| Formula | Space group | Case | Method | Remark | Result |
|---|---|---|---|---|---|
| germanium carbide | R3̄m, #166 | -2.4% biaxial strain parallel to (0001) | PBEsol on HSE06 bands + spin-orbit coupling | - | directionally averaged electron mobility at 300 K 589.3 cm²/(V s); mean mobility of electrons parallel to the strained plane at T = 300 K 503.0 cm²/(V s) |
| AgAl | P3̄m1, #164 | - | DFT-LDA | doubtful | mean magnitude of the group velocity on the Fermi surface 6.851 10⁵ m/s |
| cubic lithium sulfide | - | - | HSE06@PBE | - | calculated direct gap Eg,dir 5.418 eV |
| GeSSe | P3m1 | -0.5% uniaxial strain along [0001] | r2SCAN+D3(BJ) | - | atomic volume 21 Å³ per atom |